First-principles data

Task: estimate the rev-vdW-DF2 on r²SCAN+rVV10 geometries result for one He atom on free-standing monolayer h-BN with a four-atom hole (one N and its three neighbours) whose 6 rim atoms each carry one H (remark: r2SCAN+rVV10 missed its lab check on the few such cases measured; partly strain, at r2SCAN+rVV10's lattice constant).
Answer: transition-state energy ETS for crossing the membrane, relative to the free gas 0.281 eV and permeation barrier height E(TS) − E(physisorbed) 0.302 eV

Q: What does rev-vdW-DF2 on r²SCAN+rVV10 geometries give for Ni adatom on freestanding 1H-MoS2 (monolayer, ε = 2% biaxial tension) with one S vacancy on each side, nearest to each other (remark: the same calculation in r2SCAN+rVV10 missed its lab check; the top is a crossing of two electronic states)?
A: The ΔETS for atom permeation, referenced to the gas-phase atom is -3.07 eV and the saddle-point energy for permeation through the sheet, relative to an adatom on the pristine sheet is 0.43 eV.

Q: What does LDA give for GaN:Sb (8.33 cat%), layered hexagonal structure with the layers fixed flat (fully relaxed, single Ga44Sb4N48 SQS) (remark: not checked against measurements)?
A: The a-axis lattice constant is 3.345 Å and the cell parameter c is 4.688 Å.

Task: estimate the HSE06-D3(BJ)//r²SCAN+rVV10 result for the reaction O-H* + MoO2Cl2 → O-MoO2Cl* + HCl at a full inhibitor layer of acetic acid (bound by AcOH + OH* → C2H3O2* + H2O; 3.4 per nm²), less one molecule per cell, on a-SiO2 (4.1 OH/nm²) (surface cell area 1.45 nm²) (remark: not checked against measurements; an unconfirmed saddle; one patch of a glass that a learned potential made; the slab has a lower form).
Answer: ETS − E(separated reactants) -0.05 eV and reaction barrier from the adsorbed state 0.81 eV

Task: estimate the optB88-vdW//r²SCAN+rVV10 result for the reaction O-H* + HfCp2Me2 → O-Hf(C5H5)2Me* + CH4 (HfCp2Me2 = bis(cyclopentadienyl)dimethylhafnium) at a full inhibitor layer of aniline (bound by aniline + OH* → C6H6N* + H2O; 4.2 per nm²), less one molecule per cell, on amorphous HfO2 with 6.7 OH per nm² (1.19 nm² cell) (remark: not checked against measurements; one patch of a glass that a learned potential made).
Answer: ETS − E(separated reactants) 0.99 eV, reaction barrier from the adsorbed state 1.95 eV and ΔETS = ETS(with inhibitor) − ETS(without inhibitor), best site on each surface 1.45 eV

Q: What does r²SCAN+rVV10 give for the reaction MoCl5 → MoCl4* + Cl* at a full inhibitor layer of 1-hexyne (bound by BuCCH → C6H9* + ½ H2; 5.4 per nm²), less one molecule per cell, on bare tungsten(110) (surface cell area 1.48 nm²) (remark: an unconfirmed saddle; other bonds change too; the inhibitors move aside, over an unknown barrier)?
A: The length of the reacting Mo–Cl bond in the transition-state structure is 3.19 Å, the length of the reacting Mo–W bond in the transition-state structure is 2.96 Å and the length of the reacting Cl–W bond in the transition-state structure is 2.44 Å.

Q: What does ωB97M-V/SMD//B3LYP-D4 give for the aqueous cleavage of the Ge-Si bond of Ge(OSiH3)2(SiH3)-SiH3 (a cluster model of SiGe under its native oxide) by F⁻ (3 further explicit waters, etchant at 1 mol/L, associative path) (remark: this method missed its lab check; no saddle was found, so a constrained structure stands in for it)?
A: The Gibbs energy of activation Δ‡G for TS1 measured from the isolated reactants (formation of the Ge-F bond, 25 °C) is 43.7 kJ/mol.

Q: What does HISS give for bismuth substituting for silicon (BiSi) in β-silicon nitride (total spin moment of 1 μB in the -2 charge state and 0 μB in the -3 charge state) (remark: it has rearranged away from the named sites; one vibration describes it poorly; such values missed their lab check)?
A: The Huang–Rhys factor S for relaxation in charge state -2 from the geometry of charge state -3 is 34, the effective phonon energy ħΩ in charge state -2, along the -2/-3 configuration coordinate is 40 meV, the Huang–Rhys factor S for relaxation in charge state -3 from the geometry of charge state -2 is 20, the effective phonon energy ħΩ in charge state -3, along the -2/-3 configuration coordinate is 42 meV and the spectral width of the emission at T = 0 K (h⁺ capture, initial q = -3) is 0.47 eV.